Task: estimate the r2SCAN+rVV10//rev-vdW-DF2 result for W(CH₃)₆ (g) + 12 N₂O (g) = W (s) + 6 CO₂ (g) + 9 H₂ (g) + 12 N₂ (g) (remark: this method missed its lab check, putting depositions too far uphill).
Answer: reaction energy from total electronic energies -28.32 eV, Gibbs free energy of reaction at 200 °C and 1 bar partial pressure of each gas -38.96 eV, Gibbs free energy of reaction at 300 °C and 1 bar partial pressure of each gas -40.76 eV and Gibbs free energy of reaction at 400 °C and 1 bar partial pressure of each gas -42.60 eV